Calculated properties

Compound	Symmetry	System	Method	Remark	Result
Nb<sub>2</sub>Pd	Fmmm, orthorhombic	+0.5% biaxial strain parallel to (100)	DFT-HSE06	-	volume per atom 17 Å^3/atom
BaLaSn2O6	Fm-3m	on the lattice of BaLaAl2O6	OFR2	doubtful: the average over energy may be far from the value at the Fermi level itself, and can even change the other way	near-Fermi-level density of states (DOS, window half-width ≈ 0.2 eV) 0.535 states/eV per atom
RbCsIn<sub>2</sub>Se<sub>4</sub>	P-6m2, hexagonal	-	PET-OMAD-S (machine-learned potential)	-	volume per atom 29 Å^3/atom
BaCaOTe	P6<sub>3</sub>mc, hexagonal	-	BEEF-vdW	-	volume per atom 32 Å^3/atom
Sc<sub>3</sub>InBi<sub>2</sub>O<sub>4</sub>	Amm2, orthorhombic	-	DFT-r2SCAN	-	volume per atom 18 Å^3/atom
BaMnSn	P4/nmm	-	PBEsol+SOC	-	maximum site-projected spin moment 3.827 μB; largest single-atom μ<sub>orb</sub> (magnitude) 0.024 μB
Na<sub>6</sub>OS<sub>2</sub>	P-3m1, trigonal	-	r²SCAN+D4	-	low-frequency dielectric constant 18
CsYTe<sub>2</sub>	P-3m1, trigonal	-	DFT-r2SCAN	-	electron band mass 0.50 m_e